DFT results

Task: estimate the SevenNet-0 (machine-learned potential) result for CePtSi (cerium platinum silicide) (P63/mmc).
Answer: lowest Γ-point phonon frequency excluding acoustic modes (imaginary reported as negative) 41.60 cm^-1

Q: What does WC give for L12 TiIr3 (Pm-3m) (at 2 GPa)?
A: The density of states within about 0.2 eV of the Fermi energy is 0.683 states/eV per atom and the mean Fermi speed is 4.854 10⁵ m/s.

Q: What does PBEsol give for Sc3AsSeS (Imm2)?
A: The bulk modulus is 96 GPa.

Task: estimate the LDA (VWN) result for CdHgSe2 (cadmium mercury selenide) (P4/mmm).
Answer: density of states within about 0.2 eV of the Fermi energy 0.366 states/eV per atom and mean Fermi speed 6.001 10⁵ m/s

Q: What does r2SCAN give for TiAl2 intermetallic (Pmmn) ((001)-plane biaxial strain: +1.5%, cell clamped out of plane)?
A: The mean nearest-neighbor separation is 2.806 Å, the minimum first-shell coordination distance d_min of Ti is 2.798 Å and the longest Ti–neighbour distance in the first coordination sphere is 3.130 Å.

Task: estimate the GAM result for Zr6NiSn2 intermetallic (P-62m) (at the lattice parameters of Zr6NiGa2).
Answer: computed energy gap 0.00 eV

Task: estimate the r²SCAN+rVV10+SOC result for niobium monosulfide (NbS) (P-6m2).
Answer: density of states within about 0.2 eV of the Fermi energy 0.594 states/eV per atom and mean Fermi speed 5.828 10⁵ m/s

Q: What does mBEEF give for Ba2SrRuS6 (barium strontium ruthenium sulfide) (I4/m) (remark: doubtful: it includes the strain energy of another functional's geometry)?
A: The formation energy from the elements is -1.32 eV per atom.

Q: What does sX-LDA give for Pb2ZnO3 (lead zinc oxide) (P-3m1)?
A: The computed direct band gap is 0.909 eV and the hole eff. mass (directional harmonic avg.) is 0.309 m_e.

Task: estimate the TM result for MnSrSO6 (P312).
Answer: net magnetization 0.33 μB/atom

Q: What does MACE-MPA-0 (machine-learned potential) give for CeNiAlSi3 (cerium nickel aluminum silicide) (Cmcm)?
A: The volume is 16.3 Å3/atom.

Q: What does LDA give for bismuth telluride (Bi2Te3) (P-3m1) (ε_biax = +2% in the (0001) plane)?
A: The CBM effective mass is 0.10 m_e.
As measured, unstrained Bi2Te3 (tetradymite, R-3m) has an electron mass of 0.58 m_e (density-of-states).

Task: estimate the PBEsol result for ScIn2Al2N5 (R3m).
Answer: formation energy from the elements -0.85 eV per atom

Task: estimate the rMS-RPBEl result for CoIrPt2Cu2 intermetallic (C2/m).
Answer: net magnetization 0.45 μB/atom

Q: What does PBEsol give for ScYCS (P63mc)?
A: The bulk modulus is 122 GPa.

Task: estimate the PBEsol result for V5AgC2 (vanadium silver carbide) (Immm).
Answer: volume 11.5 Å3/atom

Task: estimate the HSE06 result for BaCu2O2 (I41/amd) (+3% uniaxial strain along [001]).
Answer: strain averaged over the two transverse directions -1.409 %

Task: estimate the AM05 result for LaTaP2 (lanthanum tantalum phosphide) (R-3m).
Answer: elastic stiffness coefficient c13 97.30 GPa, elastic stiffness coefficient c33 200.4 GPa, elastic stiffness coefficient c44 110.2 GPa, Poisson's ratio (Hill) 0.270, longitudinal wave speed cL in a polycrystal 5.235 km s⁻¹ and aggregate shear-wave velocity VS 2.939 km s⁻¹

Task: estimate the PBEsol result for GaSc2N3 (Cmcm) (+1.5% biaxial strain in the (100) plane).
Answer: elastic strain energy 4.324 meV per atom and average in-plane normal stress (+ tensile, − compressive) 3.840 GPa

Q: What does PBEsol give for Lu4Pd5In (P4/mmm)?
A: The elastic stiffness coefficient c33 is 176.7 GPa, the elastic stiffness coefficient c44 is 45.10 GPa, the Poisson's ratio (Hill) is 0.329, the longitudinal wave speed cL in a polycrystal is 3.862 km s⁻¹, the aggregate shear-wave velocity VS is 1.952 km s⁻¹ and the θD from elastic constants is 243.9 K.

Q: What does HSE06+BSE give for BaAl2SnO6 (barium aluminum tin oxide) (R-3)?
A: The index of refraction n at a wavelength of 589 nm accounting for electron-hole attraction is 1.856.

Q: What does r2SCAN give for Nb3Al2Mo4 (P-3m1)?
A: The ρ_calc is 8.078 g/cm^3, the mean nearest-neighbor separation is 2.645 Å, the a is 4.534 Å, the length of lattice vector c is 8.274 Å and the mean distance between the aluminum site and the 14 closest atoms is 2.955 Å.

Task: estimate the PBEsol result for Mn3P (I-4).
Answer: formation energy from the elements -0.49 eV per atom

Q: What does r2SCAN give for Ti4AgAl5 intermetallic (P4/mmm)?
A: The a is 2.837 Å, the length of lattice vector c is 19.98 Å, the ρ_calc is 4.484 g/cm^3 and the mean nearest-neighbor separation is 2.818 Å.